Computed values

1. S migration in the +1 charge state along the Si⁰-Si²⁺-O path at the Si(001)/SiO2 interface under -1.5% strain (model B, entry 55, Si-Si bond length 2.36 Å, Si-O-Si bond angle 153°): PET-MAD (a learned potential) energy difference for the hop (final minus initial) 2.24 eV, diffusion barrier 3.21 eV
2. Si hopping along Si¹⁺-O-C(for Si⁴⁺) at a Si(110)/SiO2 interface, model A (across 8: Si-O-Si 135°): PET-MAD (a learned potential) energy difference for the hop (final minus initial) -1.91 eV, diffusion barrier 0.0454 eV
3. Si²⁺ → O → Si⁴⁺ hop of O in Si(001)/SiO2 interface model B (across 32, Si–O–Si 168°, ε = +7.5%): PET-MAD (a learned potential) energy difference for the hop (final minus initial) 0.000 eV, diffusion barrier 2.03 eV
4. C jump between two O neighbors of Si⁴⁺ in Si(001)/SiO2 interface model A (site 28, Si-O-Si bond angles of 148° and 148°): PET-MAD (a learned potential) energy difference for the hop (final minus initial) -0.419 eV, diffusion barrier 2.39 eV
5. Ga jump along Ge-O-Si(IV), with Ge substituted for Si(III), across Si-O-Si linkage no. 1 (125°) in model A of the Si(110)–SiO2 interface at a strain of -1.2%: HSE energy difference for the hop (final minus initial) 1.25 eV, diffusion barrier 1.50 eV
6. Ga hopping along Si³⁺-O-Si⁴⁺ at a Si(110)/SiO2 interface, model A (across 1: Si-O-Si 125°) at -1.2% strain with charge +1: PET-MAD (a learned potential) energy difference for the hop (final minus initial) 0.403 eV, diffusion barrier 0.617 eV
7. O hopping along Si²⁺-CH2(for O)-Si⁴⁺ at a Si(001)/SiO2 interface, model B (across 30: Si-O-Si 160°): PET-MAD (a learned potential) energy difference for the hop (final minus initial) -0.337 eV, diffusion barrier 1.89 eV
8. P migration along Si³⁺-O-Si⁴⁺ at the Si(110)/SiO2 interface under +3.5% strain (model A, across site 19, Si-O-Si angle 143°): HSE energy difference for the hop (final minus initial) 0.0906 eV, diffusion barrier 0.127 eV
9. Si jump along the N–O–Si(IV) linkage at the -0.1%-strained Si(110)–SiO2 interface (N on the Si(III) site, model A, crossing no. 1, Si–O–Si angle of 125°): HSE06 (VASP, on relaxed structures) energy difference for the hop (final minus initial) 4.12 eV, diffusion barrier 4.12 eV
10. interfacial B migration along Si(III)-O-Si(III) in Si(001)/SiO2 (structure B, bridge 6, θ(Si-O-Si) = 137°): PET-MAD (a learned potential) energy difference for the hop (final minus initial) -0.515 eV, diffusion barrier 0.575 eV
11. H hopping along Si⁰-Si¹⁺-CH2(for O) at a Si(110)/SiO2 interface, model H (entry 22: Si-Si 2.38 Å, Si-O-Si 132°) at +3.0% strain: PET-MAD (a learned potential) energy difference for the hop (final minus initial) 0.525 eV, diffusion barrier 1.35 eV
12. single Ge migration step along the Si⁰–C–CH2 linkage (C and CH2 occupying the Si¹⁺ and O positions, respectively) at the interface of SiO2 with (110) silicon, under an applied strain of -1.5% (structural model A, entry 46, 2.36 Å Si–Si bond, 146° Si–O–Si angle): PET-MAD (a learned potential) energy difference for the hop (final minus initial) -0.703 eV, diffusion barrier 1.66 eV
13. Sb migration along the Si⁰–Si²⁺–O path at the Si(001)/SiO2 interface under -6.0% strain (model A, entry 34, Si–Si distance 2.38 Å, Si–O–Si angle 142°): PET-MAD (a learned potential) energy difference for the hop (final minus initial) -0.250 eV, diffusion barrier 0.142 eV
14. Li diffusion (q = +1) via the O–Si⁴⁺–O path around site 21 (∠Si–O–Si = 150° and 141°) in Si(001)/SiO2 interface model B at a strain of -1.5%: HSE06 (VASP, on a learned potential's structure) energy difference for the hop (final minus initial) -0.597 eV, diffusion barrier 0 eV
15. H hopping along Si³⁺-Si³⁺-O at a Si(110)/SiO2 interface, model H (entry 10: Si-Si 2.32 Å, Si-O-Si 122°) at +3.0% strain: PET-MAD (a learned potential) energy difference for the hop (final minus initial) -1.03 eV, diffusion barrier 2.11 eV
16. B hopping along CH2(for O)-Si⁴⁺-O at a thick rough Si(001)/SiO2 interface, model C (around 34: Si-O-Si 150° and 149°): PET-MAD (a learned potential) energy difference for the hop (final minus initial) -1.56 eV, diffusion barrier 1.23 eV
17. C migration along the NH–Sn–NH path (each NH replacing O, Sn replacing Si⁴⁺) at the Si(001)/SiO2 interface under -3.0% strain (model A, around site 4, Si–O–Si angles of 126° and 162°): r2SCAN (VASP, on a learned potential's structure) energy difference for the hop (final minus initial) 1.16 eV, diffusion barrier 2.97 eV
18. Zn migration along Si⁴⁺-O-Si⁴⁺ in amorphous SiO2 (model B, across site 33, Si-O-Si angle 140°) under +7.0% strain: r2SCAN (CP2K, relaxed) energy difference for the hop (final minus initial) 0.0176 eV, diffusion barrier 2.98 eV
19. O hopping along Si³⁺-Si³⁺-SiH2(for O) at a Si(110)/SiO2 interface, model H (entry 10: Si-Si 2.32 Å, Si-O-Si 122°): PET-MAD (a learned potential) energy difference for the hop (final minus initial) 0.550 eV, diffusion barrier 4.64 eV
20. B migration along the Si⁰–Si³⁺–S path (S substituting for O) at the Si(110)/SiO2 interface (model E, entry 1, Si–Si bond length 2.34 Å, Si–O–Si bond angle 115°) under -3.0% strain in the +1 charge state: PET-MAD (a learned potential) energy difference for the hop (final minus initial) 0.239 eV, diffusion barrier 1.04 eV
21. B hopping along Ge(for Si²⁺)-N(for O)-Si²⁺ at a Si(001)/SiO2 interface, model A (across 14: Si-O-Si 142°) at +7.0% strain: HSE energy difference for the hop (final minus initial) 0.547 eV, diffusion barrier 2.22 eV
22. As migration in the +1 charge state along the Si⁰–Si²⁺–O path at the Si(110)/SiO2 interface under +2.1% strain (model A, entry 40, Si–Si distance 2.33 Å, Si–O–Si angle 145°): HSE energy difference for the hop (final minus initial) 1.09 eV, diffusion barrier 2.14 eV
23. Si⁰→Si²⁺→O migration step of Be in the Si(001)/SiO2 interface structure (entry 30 of model A, with Si–Si = 2.39 Å and ∠(Si–O–Si) = 141°): PET-MAD (a learned potential) energy difference for the hop (final minus initial) -0.611 eV, diffusion barrier 0.363 eV
24. Cu hopping along Si⁰-Si³⁺-S(for O) at a Si(111)/SiO2 interface, model E (entry 33: Si-Si 2.43 Å, Si-O-Si 131°): PET-MAD (a learned potential) energy difference for the hop (final minus initial) -0.255 eV, diffusion barrier 0.0403 eV